Calculated properties

- Y2H4S (R-3m): r2SCAN meta-GGA in-plane electron effective mass m*ab 0.65 m₀, effective electron mass in the c direction 0.42 m₀
- SrSmCuS3 (Pnma): r2SCAN meta-GGA B/G ratio 1.70, vl 4.60 km s⁻¹, shear wave velocity 2.64 km s⁻¹, mean acoustic wave velocity 2.93 km s⁻¹, Debye temperature θD 309 K, minimum lattice thermal conductivity κ_min 0.69 W m⁻¹ K⁻¹
- RaBOF3 (P2_1/c): r2SCAN meta-GGA Vzz(Ra) 13.6 ×10²¹ V/m², Ra quadrupolar asymmetry parameter ηQ 0.26, Vzz(B) -1.13 ×10²¹ V/m², B quadrupolar asymmetry parameter ηQ 0.68, size of the B NMR quadrupolar coupling CQ 1.11 MHz, highest pure quadrupole resonance frequency of boron 0.598 MHz
- Ba2MgGa (Cmcm): r2SCAN meta-GGA per-atom electron population of the occupied Ba(5p) states 6.0, occupied Ba 5p band centre relative to EF -14.34 eV, per-atom electron population of the occupied Ga(4s) states 1.7, occupied Ga 4s band centre relative to EF -5.72 eV, per-atom electron population of the occupied Ga(4p) states 3.5, occupied Ga 4p band centre relative to EF -1.17 eV
- FeMoO4Cl (P4/nmm): r2SCAN+U average QTAIM charge of Fe 1.94 e, average QTAIM charge of Mo 2.83 e, average QTAIM charge of O -1.04 e, average QTAIM charge of Cl -0.62 e
- ScPd2Ga2Sn intermetallic (P-3m1): r2SCAN meta-GGA calculated bandgap 0.00 eV
- silver lead bismuth bromide AgPbBiBr6 (P-31c): r2SCAN+rVV10 per-atom electron population of the occupied Ag(4d) states 9.9, Ag 4d-band center vs. VBM (occupied states) -2.04 eV, per-atom electron population of the occupied Pb(6s) states 2.0, Pb 6s-band center vs. VBM (occupied states) -7.02 eV, per-atom electron population of the occupied Pb(6p) states 1.3, per-atom electron population of the occupied Bi(6s) states 2.0
- Na3Tl3ZnBr8 (R-3m): r2SCAN+rVV10 Vzz(Na) 0.32 ×10²¹ V/m², Na quadrupolar asymmetry parameter ηQ 0.32, size of the Na NMR quadrupolar coupling CQ 0.802 MHz, highest pure quadrupole resonance frequency of sodium 0.408 MHz, Vzz(Tl) -8.47 ×10²¹ V/m², Tl quadrupolar asymmetry parameter ηQ 0.51
- MgCr3Pd12 intermetallic (P4/mmm): r2SCAN meta-GGA bulk modulus 161 GPa
- LuPdIn intermetallic (P-62m): r2SCAN meta-GGA Im ε_inter at ħω = 0.5 eV 23, Im ε_inter at ħω = 0.75 eV 27, Im ε_inter at ħω = 1 eV 30, Im ε_inter at ħω = 1.25 eV 32, Im ε_inter at ħω = 1.5 eV 24, Im ε_inter at ħω = 2 eV 16
- calcium iron cobalt carbide CaFeCoC2 (I-4m2): r2SCAN meta-GGA per-atom electron population of the occupied Fe(3d) states 6.8, occupied Fe 3d band centre relative to EF -2.57 eV, per-atom electron population of the occupied Co(3d) states 7.8, occupied Co 3d band centre relative to EF -2.74 eV, per-atom electron population of the occupied C(2p) states 3.5, occupied C 2p band centre relative to EF -4.70 eV
- Ag3CmF7 (Cm): r2SCAN meta-GGA formation energy from the elements -2.26 eV atom⁻¹
- zinc palladium fluoride Zn2PdF6 (P-31m): HSE06 hybrid DFT calculated bandgap 4.14 eV
- BaFe4Sb12 (Im-3): r2SCAN meta-GGA average QTAIM charge of Ba 1.20 e, average QTAIM charge of Fe 0.02 e, average QTAIM charge of Sb -0.11 e
- La2MgIr3Al4 intermetallic (P-4m2): r2SCAN meta-GGA NN Ir–Al separation 2.55 Å, NN Mg–Al separation 2.62 Å, NN La–Ir separation 3.19 Å
- cesium mercury fluoride Cs3Hg2F9 (P-3m1): r2SCAN meta-GGA net magnetization 0.00 μB per atom
- nickel manganese telluride NiMnTe3 (R-3): r2SCAN meta-GGA average volume of nickel atoms by Bader partitioning 12.8 Å^3, average volume of manganese atoms by Bader partitioning 12.9 Å^3, average volume of tellurium atoms by Bader partitioning 31.1 Å^3
- strontium yttrium sulfide Sr3YS4 (Cmmm): r2SCAN+rVV10 modulus of rigidity 42.6 GPa, elastic modulus 105 GPa, Poisson's coefficient ν 0.23, ρ_calc 3.96 g/cc, bulk modulus −V(∂P/∂V) 65.0 GPa, elastic anisotropy index Aᵁ 0.85
- Zr2CuAl3 (R-3m): r2SCAN meta-GGA per-atom electron population of the occupied Zr(4d) states 3.2, occupied Zr 4d band centre relative to EF -1.67 eV, per-atom electron population of the occupied Cu(3d) states 9.7, occupied Cu 3d band centre relative to EF -3.48 eV, per-atom electron population of the occupied Al(3p) states 2.4, occupied Al 3p band centre relative to EF -3.23 eV
- lanthanum yttrium chromium oxide LaY3Cr4O12 (Pm): r2SCAN+U bulk modulus 201 GPa
- C9H9F3N2O3S (P2_1): r2SCAN+rVV10 linear pressure coefficient of Eg -33.9 meV/GPa, calculated band gap volume deformation potential 0.52 eV, calculated volume deformation potential of the minimum direct band gap 0.48 eV, bulk modulus −V(∂P/∂V) 15.4 GPa
- CsCmTe2 (R-3m): r2SCAN+rVV10 volume 40.2 Å3/atom
- PuO(AsO4) (C2/c): r2SCAN meta-GGA elastic stiffness constant C44 18.9 GPa, elastic stiffness constant C55 69.4 GPa, elastic stiffness constant C66 11.2 GPa, elastic stiffness constant C15 29.1 GPa, elastic stiffness constant C25 3.5 GPa, elastic stiffness constant C35 -35.5 GPa
- zirconium iron silicide Zr3FeSi3 (C2/m): r2SCAN meta-GGA net magnetization 0.00 μB per atom
- chromium vanadium tungsten oxide CrVW2O8 (Cmmm): r2SCAN+U shifted to the HSE06 gap long-wavelength index of refraction 2.50, high-frequency relative permittivity 6.27, n(589 nm) 2.90, zero-frequency electronic birefringence Δn(0) 0.317, birefringence at a wavelength of 589 nm 0.761, E_onset (direct absorption, α = 1/μm) 1.96 eV
- sodium manganese fluoride Na2MnF4 (Pbam): r2SCAN+U shifted to the HSE06 gap refractive index n along [100] at λ = 589 nm 1.41, refractive index for 589 nm light polarised parallel to the b-axis 1.41, index of refraction for c-polarized light (589 nm) 1.42
- AuSb (P63/mmc): r2SCAN meta-GGA Im ε_inter at ħω = 3 eV 12, Im ε_inter at ħω = 5 eV 4.9
- Pd4Au5Zn intermetallic (P4/mmm): r2SCAN meta-GGA color coordinate L* 82, colour parameter a* 2, CIELAB b* (+ yellow, − blue) 5, chroma in the CIE L*a*b* colour space 5
- palladium tin selenide PdSnSe3 (C2/m): r2SCAN+rVV10 n-type DOS effective mass 0.63 m₀, effective density of states at the conduction band edge at 300 K 1.3e+19 per cm³, gap to the next-higher conduction band 0.31 eV, hole effective mass mp* 0.95 m₀, effective hole mass for density of states calculations 1.1 m₀, VB effective density of states at 300 K 2.8e+19 per cm³
- monoclinic double perovskite Sr2MnTeO6: r2SCAN+U Vzz(Sr) -4.07 ×10²¹ V/m², Sr quadrupolar asymmetry parameter ηQ 0.66, size of the Sr NMR quadrupolar coupling CQ 30.0 MHz, highest pure quadrupole resonance frequency of strontium 4.82 MHz, Vzz(Mn) 0.31 ×10²¹ V/m², Mn quadrupolar asymmetry parameter ηQ 0.21
- barium bismuth antimonide BaBiSb (P2_1/m): r2SCAN+rVV10 calculated bandgap 0.00 eV
- BaPt2CuGa4 intermetallic (R-3m): r2SCAN meta-GGA per-atom electron population of the occupied Ba(5p) states 5.9, occupied Ba 5p band centre relative to EF -13.81 eV, per-atom electron population of the occupied Pt(5d) states 9.0, occupied Pt 5d band centre relative to EF -3.84 eV, per-atom electron population of the occupied Cu(3d) states 9.7, occupied Cu 3d band centre relative to EF -3.58 eV